Computed values

ZrPdSn [Pnma], (010) surface, 4.5 Å film
functional: GGA-PBEsol
vacuum work function: 4.47 eV

monoclinic Ni<sub>3</sub>PtFe<sub>3</sub>Co [No. 8]
functional: GGA-PBEsol
magnetization M: 1.47 μB per atom

monoclinic ordered YHf<sub>0.5</sub>Zr<sub>0.5</sub>N<sub>2</sub> [No. 10]
functional: r2SCAN+SOC
remark: doubtful
near-Fermi-level density of states (DOS, window half-width ≈ 0.4 eV): 0.263 states/eV per atom

monoclinic Al<sub>5</sub>Ti<sub>2</sub>Zr [No. 12], neutral Zr vacancy, 32-atom supercell, referenced to the pure elements
functional: HSE06 hybrid DFT
remark: doubtful: it includes the strain energy of another functional's geometry
energy of formation: 3.16 eV

trigonal AlMo<sub>2</sub>WN<sub>4</sub> [No. 156], (11-20)-oriented surface, 5.9 Å thick film
functional: r2SCAN meta-GGA
computed lowest direct bandgap: 0.229 eV

TaHf<sub>2</sub>S<sub>3</sub>Se<sub>3</sub>, vanadium atom occupying a Ta lattice site in a sheet, 25% V doping
functional: v2-sregTM
near-Fermi-level density of states (DOS, window half-width ≈ 0.4 eV): 0.354 states/eV per atom
spin polarization ratio near the Fermi energy: 13.72 %
total magnetic moment per cell: 2.138 μB
maximum spin magnetic moment on a single atom: 1.847 μB

orthorhombic B<sub>4</sub>N<sub>3</sub>P [No. 38], neutral P vacancy, calculated in a cell of 64 atoms
functional: r2SCAN meta-GGA
total magnetic moment per cell: 1 μB
maximum spin magnetic moment on a single atom: 0.120 μB

Hf3Zr2S5Se5 [Cm]
functional: PET-OMAD-S+D3(BJ) (machine-learned potential)
remark: without LO-TO splitting
highest-frequency Γ mode without LO–TO splitting: 322 cm⁻¹